DFT results

Task: estimate the r²SCAN+rVV10 result for ZnEt2 adsorbed on bare β-Si3N4(10-10) (intact molecule, surface coverage 0.76 nm^-2) (remark: at best metastable, as a reacted form is lower in r2SCAN+rVV10).
Answer: shortest Zn(adsorbate)-N(surface) bond length 2.14 Å, shortest H(adsorbate)-Si(surface) bond length 1.68 Å, largest change in C–H bond distance upon adsorption 0.168 Å, largest change in Zn–C bond distance upon adsorption 0.139 Å and largest change in carbon-carbon bond length on adsorption -0.017 Å